Computed values

Ag1 Cu2 Sn1, slab model of the (100) surface, thickness ≈ 9 Å, indices referred to the ordered cell, Ta substituted for the outermost Sn; r²SCAN; near-Fermi-level density of states (DOS, window half-width ≈ 0.2 eV) 0.590 states/eV per atom
Hf1 Mo1 N2 [P-6m2]; GGA-PBEsol; near-Fermi-level density of states (DOS, window half-width ≈ 0.2 eV) 0.616 states/eV per atom; mean magnitude of the group velocity on the Fermi surface 2.883 10⁵ m/s; polycrystalline shear modulus in the Voigt-Reuss-Hill approximation 130.9 GPa; VRH-averaged elastic modulus E 344.8 GPa; elastic stiffness coefficient c11 505.1 GPa; elastic stiffness coefficient c12 205.3 GPa